Computed values

trigonal Br2 C1 Zr2 (space group P-3m1, No. 164) by r2SCAN meta-GGA -> mean atomic volume 20.8 Å³/atom
Sr2Fe2O5 (space group Fmmm) by r2SCAN meta-GGA -> maximum local magnetic moment 3.73 μ_B, net magnetization 0.00 T, energy by which FM order is favored over the best competing order -216 meV per magnetic atom; vs lab value: Sr2Fe2O5 (Pnma): ordered moment = 4.5 μB (for Fe, 77 K)
Zn2GaPN4 (space group I-4) by r²SCAN+rVV10 -> mass density 5.67 g/cm³, energy above the convex hull of competing phases 11 meV atom⁻¹, cohesive energy 4.29 eV atom⁻¹
beta-molybdenum monoboride, (111) face by the study of adsorption in HSE06 (starting from r²SCAN's structures) -> E_ads(H) from HSE06 -0.35 eV
tetragonal As1 Ca1 Pt3 (space group P4/nmm, No. 129) by r2SCAN meta-GGA -> net spin moment 0.00 Bohr magnetons per atom
rhombohedral Al3 Si1 U2 (space group R-3m, No. 166) by r²SCAN, from the Fermi surface -> ⟨ħω_p⟩ 3.11 eV
rhombohedral F6 Ni1 V1 (space group R-3, No. 148), (01-12) face by band alignment (HSE06, as a correction to r²SCAN+rVV10) (remark: about 0.6 eV less on a face of like energy) -> barrier height min(Φe, Φh) from CdTe at the HSE06 level -1.68 eV, electron injection barrier from CdTe at the most stable face (HSE06) -1.68 eV
monoclinic Ge2 O6 Ti1 (space group C2/c, No. 15), (110) face by r²SCAN+rVV10 -> γ_surf 0.79 J m-2
monoclinic Be2 Mg1 Te3 (space group Cc, No. 9) by G0W0 with spin-orbit coupling -> calculated band gap 3.11 eV
monoclinic Cu1 Pd6 Pt3 (space group P2_1/m, No. 11) by r2SCAN meta-GGA -> bulk modulus 204 GPa
orthorhombic AgC4N3 (silver(I) tricyanomethanide) (space group Ima2, No. 46) by r²SCAN+rVV10 -> mass density 2.77 g/cm³, energy above the convex hull of competing phases 523 meV atom⁻¹, cohesive energy 5.54 eV atom⁻¹
hexagonal Bi3 Hf4 Te1 (space group P-6m2, No. 187) by r²SCAN+rVV10 -> mass density 11.79 g/cm³, energy above the convex hull of competing phases 147 meV atom⁻¹, cohesive energy 4.88 eV atom⁻¹, density of states at the Fermi level 0.69 per eV per atom
cubic Ba1 O27 Sr26 (space group Fm-3m, No. 225) by r²SCAN0 -> E_form -2.95 eV atom⁻¹
orthorhombic Ni6 Sc1 Zn6 (space group Immm, No. 71) by r2SCAN meta-GGA -> G-modulus 60 GPa, E 159 GPa
SrAl(HAsO4)(AsO4)·2H2O (space group P21) by r²SCAN+rVV10 -> mass density 3.07 g/cm³, energy above the convex hull of competing phases 55 meV atom⁻¹, cohesive energy 4.51 eV atom⁻¹
cubic perovskite potassium trifluoromagnesate by r²SCAN+rVV10 -> mass density 3.21 g/cm³, energy above the convex hull of competing phases -27 meV atom⁻¹, cohesive energy 4.70 eV atom⁻¹; vs lab value: density = 3.188 g/cm³ (cubic perovskite, 293 K, X-ray density)
orthorhombic Bi1 Pr2 Sn3 (space group Cmmm, No. 65), (010) face by r2SCAN meta-GGA (remark: on the second side of (010), next to Pr) -> r2SCAN final-state (FS) energy of CO2 split into neighbouring adsorbates -0.47 eV, r2SCAN transition-state energy for CO2 dissociation -0.11 eV
WGe2 (space group Pnma), (113) surface by RPBE -> γ_surf 1.44 J m-2
TiCoBi (space group F-43m) by r²SCAN+rVV10 -> net spin moment 0.00 Bohr magnetons per atom
orthorhombic Cd1 Cs1 Dy1 Te3 (space group Cmcm, No. 63) by the study of doping limits (r²SCAN+rVV10, against HSE06's band edges) -> n-type pinning energy below the CBM 0.39 eV, p-type pinning energy relative to the VBM -0.22 eV, minimum of the electron and hole doping limits -0.22 eV
tetragonal Ge3 P16 Pb1 Si4 Zn8 (space group I-4, No. 82), (100) face by r2SCAN meta-GGA -> γ_surf 0.85 J m-2
realgar (As4S4) (space group P21/c), (100) surface by r²SCAN+rVV10 -> γ_surf 0.17 J m-2
KNaS2 (space group P63/mmc) by r²SCAN+rVV10 -> mean atomic volume 26.1 Å³/atom
monoclinic Li2SnO3 (space group C2/c) by r2SCAN meta-GGA -> G-modulus 58 GPa, E 146 GPa
tetragonal C4 Nb1 Ta4 (space group I4/m, No. 87) by r2SCAN meta-GGA -> mass density 13.12 g/cm³, energy above the convex hull of competing phases 11 meV atom⁻¹, cohesive energy 8.30 eV atom⁻¹, density of states at the Fermi level 0.34 per eV per atom
triclinic Ag15 Ga16 Na1 S8 Se24 (space group P1, No. 1), (110) face by r2SCAN meta-GGA -> γ_surf 0.40 J m-2
Li4PdSn (space group Cmcm), (001) surface by r2SCAN meta-GGA -> work function φ 3.68 eV
orthorhombic Cu1 S1 Y2 (space group Cmcm, No. 63), (111) face by r2SCAN meta-GGA -> γ_surf 0.97 J m-2
triclinic Bi1 O22 Sr4 V6 W1 (space group P1, No. 1) by r2SCAN meta-GGA -> mean atomic volume 13.9 Å³/atom
MgHgSi2As4 (space group I-4) by r2SCAN meta-GGA -> mass density 5.09 g/cm³, energy above the convex hull of competing phases 17 meV atom⁻¹, cohesive energy 3.11 eV atom⁻¹
tetragonal Pd1 Th2 (space group I4/mcm, No. 140) by r2SCAN meta-GGA -> mass density 11.86 g/cm³, energy above the convex hull of competing phases 1 meV atom⁻¹, cohesive energy 5.84 eV atom⁻¹, density of states at the Fermi level 0.97 per eV per atom
NaCl-type barium monosulfide by r²SCAN+rVV10 -> bulk modulus 47 GPa; vs lab value: bulk modulus = 55.6 GPa